Simulation summary

We ran SevenNet-l3i5 (machine-learned potential) on NbRu₂Fe (No. 123) and found that its elastic constant C44 is 88.77 GPa, its Poisson's ratio (Hill average) is 0.406, its longitudinal speed of sound in a polycrystal is 5.923 km/s, its transverse speed of sound in a polycrystal is 2.358 km/s and its elastic Debye temperature is 325.9 K.